Within r2SCAN, LaZrNi4Ga2 in P-6m2 is found to have a basal-plane ρ_e-ph at 300 K of 29.82 uOhm cm, a ρ_c (phonon-limited, 300 K) of 143.3 uOhm cm, an electron-phonon coupling parameter of 0.719 and a mean free path of electrons at 300 K of 4.504 nm.
Hf4C2SbTe in P-6m2 was studied in r2SCAN, where its basal-plane ρ_e-ph at 300 K equals 22.20 uOhm cm, its ρ_c (phonon-limited, 300 K) equals 48.54 uOhm cm, its electron-phonon coupling parameter equals 0.381 and its mean free path of electrons at 300 K equals 8.970 nm.
Within r2SCAN, SrYAu2Zn2 in P-3m1 is found to have a basal-plane ρ_e-ph at 300 K of 17.42 uOhm cm, a ρ_c (phonon-limited, 300 K) of 67.95 uOhm cm, an electron-phonon coupling parameter of 0.453 and a mean free path of electrons at 300 K of 6.191 nm.
W2Cu3Zn in P4/mmm was studied in r2SCAN, where its basal-plane ρ_e-ph at 300 K equals 9.800 uOhm cm, its ρ_c (phonon-limited, 300 K) equals 28.09 uOhm cm, its electron-phonon coupling parameter equals 0.487 and its mean free path of electrons at 300 K equals 9.884 nm.
Within PBEsol, CaMgAu2Si in I-4m2 (on the lattice of CaMgAu2Al) is found to have a basal-plane ρ_e-ph at 300 K of 28.95 uOhm cm, a ρ_c (phonon-limited, 300 K) of 31.69 uOhm cm, an electron-phonon coupling parameter of 0.680 and a mean free path of electrons at 300 K of 4.359 nm.
Within r2SCAN, HfZr2Pd in P4/mmm is found to have a basal-plane ρ_e-ph at 300 K of 42.55 uOhm cm, a ρ_c (phonon-limited, 300 K) of 50.02 uOhm cm, an electron-phonon coupling parameter of 0.612 and a mean free path of electrons at 300 K of 3.255 nm.
Within r2SCAN, LaPtNiAl in R3m is found to have a basal-plane ρ_e-ph at 300 K of 17.52 uOhm cm, a ρ_c (phonon-limited, 300 K) of 36.84 uOhm cm, an electron-phonon coupling parameter of 0.484 and a mean free path of electrons at 300 K of 6.133 nm.
iridium (+0.8% biaxial strain in the (111) plane) was studied in r2SCAN, where its basal-plane ρ_e-ph at 300 K equals 5.002 uOhm cm, its ρ_c (phonon-limited, 300 K) equals 5.023 uOhm cm, its electron-phonon coupling parameter equals 0.446 and its mean free path of electrons at 300 K equals 8.069 nm. In experiments on unstrained Ir (Fm-3m), the resistivity is 5.3 μΩ cm (293 K) and the electron–phonon coupling constant is 0.34 (by McMillan's formula, from Tc and Debye temperature with mu* = 0.13). In experiments on unstrained Ir (fcc, Fm-3m), the resistivity is 5.3 μΩ cm (273 K).
Within r2SCAN, Sc2CoAl8 in P4/mmm is found to have a basal-plane ρ_e-ph at 300 K of 9.439 uOhm cm, a ρ_c (phonon-limited, 300 K) of 29.08 uOhm cm, an electron-phonon coupling parameter of 0.207 and a mean free path of electrons at 300 K of 14.45 nm.
Within r2SCAN, Sc3LaAl8 in P3m1 is found to have a basal-plane ρ_e-ph at 300 K of 32.88 uOhm cm, a ρ_c (phonon-limited, 300 K) of 30.12 uOhm cm, an electron-phonon coupling parameter of 0.335 and a mean free path of electrons at 300 K of 6.290 nm.
Within r2SCAN, Ni2SnSb in P-6m2 (+2.4% biaxial strain in the (0001) plane, other dimensions held) is found to have a basal-plane ρ_e-ph at 300 K of 6.857 uOhm cm, a ρ_c (phonon-limited, 300 K) of 17.36 uOhm cm, an electron-phonon coupling parameter of 0.280 and a mean free path of electrons at 300 K of 12.36 nm.
Within r2SCAN, TaGeSi in P4/mmm is found to have a basal-plane ρ_e-ph at 300 K of 9.857 uOhm cm, a ρ_c (phonon-limited, 300 K) of 14.48 uOhm cm, an electron-phonon coupling parameter of 0.290 and a mean free path of electrons at 300 K of 13.09 nm. Experiment gives TaGeSi (P6222) a resistivity of 60 μΩ cm (298 K).